the transition state of the gas-phase reaction Hf(CH3O)(MeCp)2(CH3) + Si(NH2)4 → Hf(CH3O)(MeCp)2(NH2) + Si(CH3)(NH2)3, singlet path; second reactant: a molecular model of an amino group; surface modeled: silicon nitride | ωB97X-D3(BJ) (remark: another of the model's groups binds in the highest saddle, which may lie too low) | Si-C distance (forming bond) 2.46 Å | Si-C Mayer bond order (forming bond) 0.32
intermediate in the aqueous cleavage of the Si-C bond of Si(CH2SiH3)2(OH)-CH2SiH3 (a cluster model of SiC or SiCO) by OH⁻, 3 further explicit waters, etchant at 1 mol/L, associative path; at this point: adduct | B3LYP-D4/C-PCM | Si-C distance (bond to the leaving group) 1.909 Å
gaseous SiMeF3 | PBE0-D3(BJ) | Si-C distance (centre to ligand) 1.827 Å | Si-F distance (centre to ligand) 1.579 Å | intrinsic atomic orbital charge on the central Si 1.95 e | Bader charge on the central Si 3.21 e
product complex for the gas-phase silylation reaction Rh(CH2CHCH2)3 + Si2H6 → Rh(CH2CHCH2)2(SiH3) + SiH3CH2CHCH2, S = 0 | ωB97X-D3(BJ) | Si-C distance (bond that the reaction forms) 1.88 Å | Si-C Mayer bond order (bond that the reaction forms) 1.04
reactant adduct in the vapor-phase ligand-exchange step SiH(CH3)3 + AlH3 → SiH2(CH3)2 + AlH2(CH3), S = 0 | ωB97X-D3(BJ) | Si-C distance (bond that the reaction breaks) 1.86 Å | Si-C Mayer bond order (bond that the reaction breaks) 1.15 | Al-H distance (bond that the reaction breaks) 1.60 Å | Al-H Mayer bond order (bond that the reaction breaks) 0.93 | Si-H distance (bond that the reaction forms) 3.14 Å | Si-H Mayer bond order (bond that the reaction forms) 0.02
second transition state in the aqueous cleavage of the Si-C bond of Si(OH)3-CH(SiH3)2 (a cluster model of SiC or SiCO) by F⁻, 3 further explicit waters, etchant at 1 mol/L, associative path; at this point: Si-C breaks and H transfer | B3LYP-D4/C-PCM | Si-C distance (bond to the leaving group) 2.851 Å | magnitude of the imaginary frequency 175 cm-1
gaseous SiMe3(NH2) | PBE0-D3(BJ) | Si-C distance (centre to ligand) 1.869 Å | Si-N distance (centre to ligand) 1.732 Å | intrinsic atomic orbital charge on the central Si 1.31 e | Bader charge on the central Si 2.94 e
gaseous SiPh(OMe)⁺, doublet, cation of: methoxo(phenyl)silicon | ωB97X-D3(BJ) | Si-C distance (center to ligand) 1.810 Å | Si-O distance 1.572 Å | C-Si-O angle 117 degrees
transition state of the gas-phase reaction Hf(MeCp)2(CH3)2 + Si(NH2)4 → Hf(MeCp)2(CH3)(NH2) + Si(CH3)(NH2)3, singlet path; second reactant: a molecular model of an amino group; surface modeled: silicon nitride | ωB97X-D3(BJ) (remark: another of the model's groups binds in the highest saddle, which may lie too low) | Si-C distance (forming bond) 2.47 Å | Si-C Mayer bond order (forming bond) 0.30
intermediate in the aqueous cleavage of the Si-C bond of Si(OH)3-CH2SiH3 (a cluster model of SiC or SiCO) by F⁻, 4 further explicit waters, etchant at 1 mol/L, associative path; at this point: adduct | B3LYP-D4/C-PCM | Si-C distance (bond to the leaving group) 1.884 Å | Si-F distance (new bond) 1.779 Å | angle between the new bond and the bond to the leaving group 91 degrees
transition state in the aqueous cleavage of the Si-C bond of Si(CH3)3-CH3 (a cluster model of a low-k organosilicate) by HF2⁻, 3 further explicit waters, etchant at 1 mol/L, direct path with no adduct; at this point: Si-F forms, Si-C breaks and H transfer | B3LYP-D4/C-PCM | Si-C distance (bond to the leaving group) 2.239 Å | magnitude of the imaginary frequency 866 cm-1 | Si-F distance (forming bond) 1.956 Å | angle between the forming bond and the bond to the leaving group 179 degrees
aqueous SiF3-CH2CH2SiH3, before any attack on the bond shown by the dash | B3LYP-D4/C-PCM | Si-C distance (bond to the leaving group) 1.825 Å
first transition state in the aqueous cleavage of the Si-C bond of Si(OH)3-CH3 (a cluster model of a low-k organosilicate) by OH⁻ with N(CH3)4⁺, 3 further explicit waters, etchant at 1 mol/L, its parts already together, associative path; at this point: Si-O forms | B3LYP-D4/C-PCM | Si-C distance (bond to the leaving group) 1.866 Å | magnitude of the imaginary frequency 187 cm-1 | Si-O distance (forming bond) 2.336 Å | angle between the forming bond and the bond to the leaving group 83 degrees
ligand redistribution Si(CH3)4(g) + AlH3(g) → SiH(CH3)3(g) + AlH2(CH3)(g) | ωB97X-D3(BJ) | Si-C distance (reacting bond in the first reactant) 1.88 Å | Si-C Mayer bond order (reacting bond in the first reactant) 1.12 | Hirshfeld charge on the Si in the first reactant 0.39 e | Al-H distance (reacting bond in the second reactant) 1.59 Å | Al-H Mayer bond order (reacting bond in the second reactant) 0.95 | Hirshfeld charge on the Al in the second reactant 0.49 e
the transition state of the gas-phase protolysis Si(CH3)4 + HCOOH → Si(CH3)3(OCHO) + CH4, singlet path | ωB97X-D3(BJ) | Si-C distance (breaking bond) 2.14 Å | Si-C Mayer bond order (breaking bond) 0.62 | H-O distance (breaking bond) 1.38 Å | H-O Mayer bond order (breaking bond) 0.35 | Si-O distance (forming bond) 2.23 Å | Si-O Mayer bond order (forming bond) 0.42
gaseous Si(nPr)F3, name: trifluoro(propyl)silane | ωB97X-D3(BJ) | Si-C distance (center to ligand) 1.834 Å | Si-F distance (center to ligand) 1.586 Å | C-Si-F angle 112 degrees | F-Si-F angle 107 degrees
gaseous SiMe2Cl⁻, singlet, anion of: chlorodimethylsilicon | ωB97X-D3(BJ) | Si-C distance (center to ligand) 1.936 Å | Si-Cl distance 2.250 Å | C-Si-C angle 97 degrees | C-Si-Cl angle 96 degrees
intermediate in the aqueous oxidation of the Si-C bond of SiF3-CH3 (a cluster model of a low-k organosilicate) by HO2⁻, 3 further explicit waters, etchant at 1 mol/L, multistep oxidation; at this point: adduct | B3LYP-D4/C-PCM | Si-C distance (bond to the leaving group) 1.866 Å | Si-O distance (new bond) 1.737 Å | angle between the new bond and the bond to the leaving group 121 degrees
gas-phase insertion Si(CH3)3(N(CH3)2) + SiF2 → CH3N(CH3)Si(CH3)2SiF2CH3 | ωB97X-D3(BJ) | Si-C distance (broken bond, in the product) 3.56 Å | Si-C Mayer bond order (broken bond, in the product) 0.00 | Si-Si distance (new bond in the product) 2.33 Å | Si-Si Mayer bond order (new bond in the product) 0.90 | Si-C distance (new bond in the product) 1.85 Å | Si-C Mayer bond order (new bond in the product) 1.14
the transition state of the gas-phase ligand exchange Co(CH2CHCH2)(CO)3 + SiH2Cl2 → CoCl(CO)3 + SiH2ClCH2CHCH2, triplet path | ωB97X-D3(BJ) | Si-C distance (forming bond) 2.40 Å | Si-C Mayer bond order (forming bond) 0.44
third transition state in the aqueous cleavage of the Si-C bond of SiF3-CH2SiH3 (a cluster model of SiC or SiCO) by F⁻, 3 further explicit waters, etchant at 1 mol/L, associative path; at this point: Si-C breaks and H transfer | B3LYP-D4/C-PCM | Si-C distance (bond to the leaving group) 2.185 Å | magnitude of the imaginary frequency 1474 cm-1
second transition state in the aqueous cleavage of the Si-C bond of Si(CH2SiH3)2F-CH2SiH3 (a cluster model of SiC or SiCO) by F⁻, 3 further explicit waters, etchant at 1 mol/L, associative path; at this point: Si-C breaks and 2 H transfers | B3LYP-D4/C-PCM | Si-C distance (bond to the leaving group) 2.876 Å | magnitude of the imaginary frequency 291 cm-1
transition state of the gas-phase reaction Ru(C2H5)Cp(CO)2 + SiH(NH2)3 → RuH(C2H5)(CO)2 + Si(NH2)3(cyclo[CHCHCHCHCH]), singlet path; second reactant: a molecular model of a hydride on nitride; surface modeled: silicon nitride | ωB97X-D3(BJ) (remark: another of the model's groups binds in the highest saddle, which may lie too low) | Si-C distance (forming bond) 2.27 Å | Si-C Mayer bond order (forming bond) 0.52
transition state for the gas-phase ligand-exchange reaction Ni(CH2CHCH2)2 + SiH2Cl2 → Ni(CH2CHCH2)Cl + SiH2ClCH2CHCH2, on the singlet potential energy surface | ωB97X-D3(BJ) | Si-C distance (forming bond) 2.51 Å | Si-C Mayer bond order (forming bond) 0.29